Calculated properties

r2SCAN+D3(BJ) run on CdB2ZrS3O3 (P1) finished: hole conductivity effective mass (directional harmonic mean) = 1.915 m_e
r²SCAN run on Pb6HgSe3Te4 (R3m, no. 160) finished: hole conductivity effective mass (directional harmonic mean) = 0.221 m_e
r²SCAN run on Pb2ClF5 (I4mm, no. 107) finished: hole conductivity effective mass (directional harmonic mean) = 0.848 m_e
r²SCAN run on Na2LiLu3S6 (C2/m) finished: hole conductivity effective mass (directional harmonic mean) = 0.534 m_e, frequency of the highest optical mode at Γ in the computed cell = 293.5 1/cm, E_mix (ref. LiLuS2 and NaLuS2, both R-3m) = 8.161 meV per atom
OFR2 run on aluminium arsenate (AlAsO4) (F-43m, no. 216) (remark: doubtful) finished: hole conductivity effective mass (directional harmonic mean) = 1.802 m_e
PBEsol run on Al4As3Sb (Amm2, no. 38) finished: hole conductivity effective mass (directional harmonic mean) = 0.223 m_e, shear modulus (VRH average) = 36.25 GPa, Young's modulus (Voigt–Reuss–Hill average) = 91.97 GPa, Poisson's ratio (Voigt–Reuss–Hill average) = 0.269, empirical-model Hv = 5.473 GPa
HSE06+D3(BJ) run on Al3GaTeSe2S (Pm, no. 6) finished: hole conductivity effective mass (directional harmonic mean) = 0.410 m_e, shear modulus (VRH average) = 20.67 GPa, Young's modulus (Voigt–Reuss–Hill average) = 51.75 GPa, frequency of the highest optical mode at Γ in the computed cell = 467.8 1/cm, E_mix (ref. Ga4TeSe2S and Al4TeSe2S, both Pm) = -14.85 meV per atom, Poisson's ratio (Voigt–Reuss–Hill average) = 0.252
PBEsol run on Cs2NaAuO (P4/mmm, no. 123) (remark: doubtful) finished: hole conductivity effective mass (directional harmonic mean) = 1.139 m_e
r²SCAN run on Ag2Li2ZrO4 (C2/m, no. 12) finished: hole conductivity effective mass (directional harmonic mean) = 1.220 m_e, frequency of the highest optical mode at Γ in the computed cell = 612.2 1/cm
TASK run on Ag3VSe4 (P-43m, no. 215) finished: hole conductivity effective mass (directional harmonic mean) = 0.676 m_e
MS2 run on Al3BNP3 (Cm, no. 8) finished: hole conductivity effective mass (directional harmonic mean) = 0.388 m_e
TASK run on Zr2N2O (I4/mmm, no. 139) (remark: doubtful) finished: hole conductivity effective mass (directional harmonic mean) = 0.731 m_e